At the DFT (PBEsol) level, the (010) surface of FeSb2 (space group Pnnm) (9.6 Å film) (remark: doubtful) shows a surface energy of 1.28 J m-2. At the SevenNet-l3i5 (machine-learned potential) level, the M'-type O4TaY(010) surface (d_slab = 11.1 Å) shows a surface energy of 0.58 J m-2. At the DFT-LDA level, the CoFe(100) surface (space group Cmmm, no. 65) (d_slab = 8.3 Å) (remark: doubtful: it includes the strain energy of another functional's geometry) shows a surface energy of 3.16 J m-2. According to DFT (PBE), the Mg2SSe(11-20) surface (space group R3m, no. 160) (d_slab = 14.2 Å) (remark: doubtful: it includes the strain energy of another functional's geometry) has a surface energy of 0.53 J m-2. According to SevenNet-0 (machine-learned potential), the O5Ta2(010) surface (space group Cmmm, no. 65) (d_slab = 6.5 Å) has a surface energy of 0.61 J m-2. At the MEAM (force field) level, the (001) surface of rock-salt NbC (space group Fm-3m) (17.9 Å film) shows a surface energy of 2.46 J m-2. Measurements on NbC (Fm-3m) find a mean surface energy of 2.35 J/m². At the DFT (PBEsol) level, the 2H-CuO2Sc(11-20) surface (space group P6_3/mmc, no. 194) (d_slab = 8.0 Å) shows a surface energy of 1.14 J m-2. According to MACE-MPA-0 (machine-learned potential), the Mo2Si6W(001) surface (space group Immm, no. 71) (d_slab = 9.6 Å) has a surface energy of 2.66 J m-2. At the PET-MAD-S 1.6 (machine-learned potential) level, the (110) facet of tiemannite (HgSe) (d_slab = 4.4 Å) shows a surface energy of 0.18 J m-2. At the DFT (PBEsol) level, the fcc Au(111) surface (d_slab = 12.0 Å) (remark: doubtful: it includes the strain energy of another functional's geometry) shows a surface energy of 1.03 J m-2. As measured, Au (Fm-3m) has a mean surface energy of 1.41 J/m² (at melting point, in vacuum, zero creep). According to rev-vdW-DF2, the In2O3(110) surface (space group C2/m, no. 12) (d_slab = 12.7 Å) (remark: doubtful: it includes the strain energy of another functional's geometry) has a surface energy of 1.45 J m-2. At the CHGNet 0.3.0 (machine-learned potential) level, the NiSnZr half-Heusler(110) surface (d_slab = 6.4 Å) shows a surface energy of 1.07 J m-2. At the Stillinger-Weber (force field) level, the (10-10) surface of 4H-ZnS (space group P63mc) (10.0 Å film) shows a surface energy of 1.03 J m-2. At the DFT (PBE) level, the wurtzite HgS(11-20) surface (space group P6_3mc, no. 186) (d_slab = 10.4 Å) (remark: doubtful: it includes the strain energy of another functional's geometry) shows a surface energy of 0.13 J m-2. According to DFT (PBEsol), the Mo2TaW(110) surface (space group Fm-3m, no. 225) (d_slab = 4.5 Å) has a surface energy of 3.14 J m-2. At the SevenNet-0 (machine-learned potential) level, the (11-20) surface of Pb3Sn2S2Se3 (space group R-3m) (8.6 Å film) shows a surface energy of 0.16 J m-2. At the DFT (PBEsol) level, the (11-20) surface of HfZrN2 (space group P-6m2) (4.7 Å film) shows a surface energy of 2.82 J m-2. At the MACE-MPA-0 (machine-learned potential) level, the (001) surface of MnSe (space group Fm-3m) (10.5 Å film) (remark: not the ground state) shows a surface energy of 0.22 J m-2. According to DFT (PBEsol), the NiSi4Ti(11-20) surface (space group R-3m, no. 166) (d_slab = 3.6 Å) has a surface energy of 1.63 J m-2. According to DFT (PBE), the K2NiF4-type CdCl4Rb2(100) surface (d_slab = 10.4 Å) (remark: doubtful: it includes the strain energy of another functional's geometry) has a surface energy of 0.13 J m-2. According to SevenNet-0 (machine-learned potential), the AgIn4Ni(100) surface (space group I422, no. 97) (d_slab = 6.8 Å) has a surface energy of 0.38 J m-2. At the MACE-MPA-0 (machine-learned potential) level, the Cu3Ni2(001) surface (space group C2/m, no. 12) (d_slab = 5.3 Å) shows a surface energy of 2.23 J m-2. At the DFT (PBEsol) level, the Li2Sn5(100) surface (space group P4/mbm, no. 127) (d_slab = 15.3 Å) shows a surface energy of 0.57 J m-2. At the DFT (PBE) level, the CuNi2Sn(100) surface (space group Ama2, no. 40) (d_slab = 4.2 Å) shows a surface energy of 1.41 J m-2.